At the r2SCAN meta-GGA level, orthorhombic Cu4K5O9 (Immm, orthorhombic) shows a D_calc of 3.08 g/cm3, a formation energy ΔEcp relative to the most competing phases of 82 meV/atom and a cohesion energy of 3.60 eV per atom.
According to r2SCAN meta-GGA, tetragonal MnNd2BaS5 (I4/mcm, tetragonal) has a D_calc of 4.94 g/cm3 and a formation energy ΔEcp relative to the most competing phases of 7 meV/atom.
According to r2SCAN meta-GGA, MgCuGa (P-62m) has a D_calc of 5.65 g/cm3, a cohesion energy of 2.98 eV per atom and a density of states at the Fermi energy of 0.28 per eV per atom.
According to r2SCAN meta-GGA, rhombohedral Ir2RhCoFe4 (R-3m, rhombohedral) has a D_calc of 12.19 g/cm3, a formation energy ΔEcp relative to the most competing phases of 25 meV/atom, a cohesion energy of 5.57 eV per atom and a density of states at the Fermi energy of 0.79 per eV per atom.
At the DFT (PBE) level, hexagonal SnV4C3 (P63/mmc, hexagonal) shows a D_calc of 6.66 g/cm3, a formation energy ΔEcp relative to the most competing phases of 87 meV/atom, a cohesion energy of 6.43 eV per atom and a density of states at the Fermi energy of 0.60 per eV per atom.
At the r2SCAN meta-GGA level, orthorhombic Ga2Cs2Te3Se (Imm2, orthorhombic) shows a D_calc of 4.35 g/cm3 and a cohesion energy of 2.98 eV per atom.
According to r2SCAN meta-GGA, tetragonal Cs3TaO8 (I-42m, tetragonal) has a D_calc of 5.13 g/cm3, a formation energy ΔEcp relative to the most competing phases of 94 meV/atom and a cohesion energy of 4.30 eV per atom.
According to DFT (PBE), orthorhombic WTa3B3 (Cmcm, orthorhombic) has a D_calc of 14.73 g/cm3, a formation energy ΔEcp relative to the most competing phases of 126 meV/atom, a cohesion energy of 7.96 eV per atom and a density of states at the Fermi energy of 0.29 per eV per atom.
According to r2SCAN meta-GGA, orthorhombic AuNb3H2 (Ama2, orthorhombic) has a D_calc of 10.35 g/cm3, a cohesion energy of 4.76 eV per atom and a density of states at the Fermi energy of 0.84 per eV per atom.
According to r2SCAN meta-GGA, Ni9Si4B2 (I-42m) has a D_calc of 7.25 g/cm3, a cohesion energy of 5.32 eV per atom and a density of states at the Fermi energy of 0.33 per eV per atom.
According to DFT (PBE), spinel Cr2CdS4 has a D_calc of 4.18 g/cm3, a formation energy ΔEcp relative to the most competing phases of -8 meV/atom and a cohesion energy of 3.75 eV per atom. In the lab, it shows a density of 4.26 g/cm³ (spinel, X-ray).
At the r2SCAN+rVV10 level, Th3Ni3Bi4 (I-43d) shows a D_calc of 12.23 g/cm3, a formation energy ΔEcp relative to the most competing phases of -137 meV/atom and a cohesion energy of 5.14 eV per atom.
According to r2SCAN meta-GGA, orthorhombic Pd3Tl2S4 (Fddd, orthorhombic) has a D_calc of 6.99 g/cm3, a formation energy ΔEcp relative to the most competing phases of 17 meV/atom and a cohesion energy of 3.60 eV per atom.
According to r2SCAN meta-GGA, rhombohedral RhLaTe (R3m, rhombohedral) has a D_calc of 8.22 g/cm3, a formation energy ΔEcp relative to the most competing phases of 21 meV/atom, a cohesion energy of 5.15 eV per atom and a density of states at the Fermi energy of 0.131 per eV per atom.
At the r2SCAN meta-GGA level, α-Mg3Sb2 shows a D_calc of 4.01 g/cm3, a formation energy ΔEcp relative to the most competing phases of 21 meV/atom and a cohesion energy of 2.54 eV per atom. In the lab, it shows a density of 4.01 g/cm³ (α, calculated from X-ray cell).
According to r2SCAN meta-GGA, LiBiPd2O4 (P4/nmm) has a D_calc of 7.86 g/cm3, a formation energy ΔEcp relative to the most competing phases of -53 meV/atom and a cohesion energy of 4.08 eV per atom.